Computed values

optB88-vdW+U+SOC predicts that orthorhombic Gd2VAsO8 (#51) (2/2 superlattice) has a largest local spin magnetic moment μ_spin of 6.795 μ_B and a largest orbital moment magnitude on any atom of 0.009 μ_B.

rVV10 predicts that a freestanding sheet of CrSCl (chromium sulfide chloride) (two monolayers stacked with a 180° twist, chlorine above chromium) has a largest local spin magnetic moment μ_spin of 2.827 μ_B and a bilayer binding energy of 0.300 J m-2.